- Cs<sub>2</sub>AuICl<sub>6</sub> [P2<sub>1</sub>/c, monoclinic]: r2SCAN+rVV10 net magnetization 0.00 μ_B/atom
- AgBiO3 [Im-3]: r²SCAN net magnetization 0.00 μ_B/atom
- manganese selenite (MnSeO<sub>3</sub>) [R3c, rhombohedral]: r2SCAN+U net magnetization 0.00 μ_B/atom
- Li<sub>3</sub>Ni<sub>6</sub>BeB<sub>2</sub> [R-3m, rhombohedral]: r²SCAN net magnetization 0.00 μ_B/atom
- TiMn<sub>4</sub>BeGa<sub>2</sub> [I4<sub>1</sub>/amd, tetragonal]: r²SCAN net magnetization 1.39 μ_B/atom
- Al3BC3 [P63/mmc]: PBE net magnetization 0.00 μ_B/atom
- ordered MgSe<sub>0.2</sub>S<sub>0.8</sub> [R-3m, rhombohedral]: r2SCAN+rVV10 net magnetization 0.00 μ_B/atom
- Li<sub>2</sub>Sc [P6/mmm, hexagonal]: PBE net magnetization 0.21 μ_B/atom